Computed values

bare, unpassivated ($\bar{1}$11) surface of the monoclinic polymorph of ZrO$_2$, F atom (bonded to C, and to Zr of the surface; F-C 1.44 Å, F-surface Zr 2.56 Å; one of 2 alike) of intact adsorbed hexafluorobutadiene, adsorbed at a surface density of 0.75 × 10¹⁴ per cm² / r2SCAN ΔSCF on r2SCAN+rVV10 geometries (remark: not checked against measurements; at best metastable, as a reacted form is lower) / F 1s core-electron binding-energy shift relative to molecular C$_4$F$_6$ in the gas phase, F bound to C, mean over 2 atoms -2.48 eV / initial-state effect on the fluorine 1s binding-energy shift with respect to F bound to C in gas-phase C$_4$F$_6$, an average over 2 such atoms -0.70 eV / screening contribution to the F 1s CLS with respect to F bonded to C in C$_4$F$_6$(g), averaged over 2 such reference atoms -1.78 eV
monoclinic HfO$_2$($\bar{1}$11) fluorinated to 18.3 F atoms/nm², F atom (bonded to W, and to Hf of the surface) of intact adsorbed WF6, adsorbed at a surface density of 0.76 × 10¹⁴ per cm² / PBEsol ΔSCF on r2SCAN+rVV10 geometries (remark: not checked against measurements; the surface is metastable, as it has a lower form; a bond of the surface opens) / F 1s core-electron binding energy shift (ΔCEBE) relative to F bound to W in an isolated WF$_6$ molecule -0.08 eV
F-covered Si(100)-p(2×1) with all dimers doubly occupied (one F per dimer Si), F atom (in C4F5; bonded to C; F-C 1.35 Å) of reacted hexafluorobutadiene (split into C4F5 (on Si) and F (on Si)), adsorbed at a surface density of 0.85 × 10¹⁴ per cm² / r2SCAN ΔSCF on r2SCAN+rVV10 geometries (remark: not checked against measurements; other products may be lower) / shift in F 1s binding energy relative to F–C in gaseous C$_4$F$_6$ at 1.35 Å bond length -0.88 eV / initial-state part of the F 1s shift (relative to F bonded to C in gaseous C4F6, F-C 1.35 Å) 0.53 eV / final-state (screening) part of the F 1s shift (relative to F bonded to C in gaseous C4F6, F-C 1.35 Å) -1.41 eV
clean anatase TiO$_2$(101) surface, F atom (bonded to N; one of 3 alike) of intact adsorbed NF3, adsorbed at a surface density of 0.86 × 10¹⁴ per cm² / HSE06 ΔSCF on r2SCAN+rVV10 geometries (remark: not checked against measurements; at best metastable, as a reacted form is lower; less sure, as electrons probably drifted into a level that the hole pulls down) / F 1s core-electron binding energy shift (ΔCEBE) relative to F bound to N in an isolated NF$_3$ molecule -0.69 eV
O(2×2)/Ru(0001) surface with hcp-site O at 1/4 ML coverage, F atom (bonded to S; one of 2 alike) of intact adsorbed SF4, adsorbed at a surface density of 0.99 × 10¹⁴ per cm² / r2SCAN ΔSCF on r2SCAN+rVV10 geometries (remark: not checked against measurements; at best metastable, as a reacted form is lower; a bond of the surface opens) / ΔE$_B$(F 1s) + Φ(adsorbate-free surface), relative to gaseous SF$_4$ F bonded to S at 1.56 Å -5.05 eV / initial-state part of the F 1s shift (relative to F bonded to S in gaseous SF4, F-S 1.56 Å, after adding the adsorbate-free surface's work function) -1.60 eV / final-state (screening) part of the F 1s shift (relative to F bonded to S in gaseous SF4, F-S 1.56 Å, after adding the adsorbate-free surface's work function) -3.45 eV
hydrogen-terminated 4H-SiC(0001) with a single Si–H bond on every outermost Si atom, F atom (bonded to Si of the surface; one of 2 alike) of reacted ClF3 (split into ClF (with no bond to the surface) and 2 × F (on Si)), adsorbed at a surface density of 1.02 × 10¹⁴ per cm² / HSE06 ΔSCF on r2SCAN+rVV10 geometries (remark: not checked against measurements; other products may be lower) / F 1s core-electron binding-energy shift relative to molecular ClF$_3$ in the gas phase, F bound to Cl, mean over 3 atoms -2.42 eV
α-cristobalite SiO$_2$(101) with OSiMe3 and OH coverages of 2.4 and 2.4 nm⁻², F atom (bonded to Ti; one of 4 alike) of intact adsorbed TiF4, adsorbed at a surface density of 0.61 × 10¹⁴ per cm² / PBEsol ΔSCF on r2SCAN+rVV10 geometries (remark: not checked against measurements; one of several forms of this termination) / F 1s core-electron binding energy shift (ΔCEBE) relative to F bound to Ti in an isolated TiF$_4$ molecule -2.34 eV
pristine tantalum (110) substrate, F atom (bonded to 3 Ta of the surface; one of 2 alike) of reacted WF6 (split into F4W (on Ta) and 2 × F (on Ta)), adsorbed at a surface density of 0.81 × 10¹⁴ per cm² / RPBE ΔSCF on r2SCAN+rVV10 geometries (remark: not checked against measurements; other products may be lower) / BE(F 1s) + Φ(adsorbate-free surface) − BE(F 1s, F bonded to W in WF$_6$ gas) -3.13 eV